Q: What does r²SCAN+rVV10 give for Cs4Al2S5 in P-1?
A: The formation energy per atom is -1.55 eV per atom.

Task: estimate the r²SCAN+U+rVV10 result for RbVSbI6 in P312.
Answer: formation energy per atom -0.77 eV per atom

Q: What does r²SCAN give for tetragonal In₉Ga₂Sn in P4/mmm, #123?
A: The plasma frequency is 8.75 eV, the square root of the mean-square Fermi velocity is 13.0 ×10⁵ m/s, the bulk resistivity × electron mean free path is 8.88 ×10⁻¹⁶ Ω m², the lowest Drude plasma frequency is 8.38 eV, the ωp,max is 8.93 eV and the ρλ product along the best axis is 8.52 ×10⁻¹⁶ Ω m².

Q: What does r²SCAN give for tetragonal V₅CrGa₂ in P4̄m2, #115?
A: The G-modulus is 82.9 GPa, the Young's modulus is 205 GPa, the negative ratio of transverse to axial strain is 0.23, the theoretical density is 6.67 g/cm3, the bulk modulus B is 128 GPa and the universal anisotropic index is 0.04.

Q: What does r²SCAN+rVV10 give for Ba5GeBi2 in Pnma?
A: The elastic tensor component C11 is 39.1 GPa, the elastic tensor component C12 is 15.3 GPa, the elastic tensor component C13 is 11.8 GPa, the elastic tensor component C22 is 51.7 GPa, the elastic tensor component C23 is 23.7 GPa and the elastic tensor component C33 is 40.9 GPa.

Task: estimate the r²SCAN result for cubic MgIrCuSn in F4̄3m, #216.
Answer: Ir 5d partial density of states at the Fermi level per eV per Ir atom 0.62, Cu 3d partial density of states at the Fermi level per eV per Cu atom 0.094, Sn 5s partial density of states at the Fermi level per eV per Sn atom 0.066 and Sn 5p partial density of states at the Fermi level per eV per Sn atom 0.44

Q: What does r²SCAN with spin–orbit coupling give for tetragonal perovskite TiSnO₃ in P4mm, #99?
A: The energy separation of the spin-split valence bands is 0.00 meV, the linear-in-k valence-band spin-splitting parameter is 0.15 eV Å and the conduction band spin-splitting energy is 0.00 meV.

Q: What does r²SCAN+rVV10 give for Fr2HgCl4 in I4/mmm?
A: The energy above the convex hull is 0.0 meV/atom, the theoretical density is 5.34 g/cm3 and the formation energy per atom including spin-orbit coupling is -1.704 eV per atom.